Simulation summary

Calculations on N absorbed interstitially just under the (110) surface of Mo (weakest-bound of 6 N_ads per cell (10.7 nm⁻²) taken to its lowest-energy N_sub site ≤ 2.15 Å deep, the rest remaining N_ads) with rev-vdW-DF2 yield a largest displacement of a host atom (in the cell, from all its N atoms together) of 0.79 Å and a strain energy of the host lattice (in the cell, from all its N atoms together) of 2.48 eV.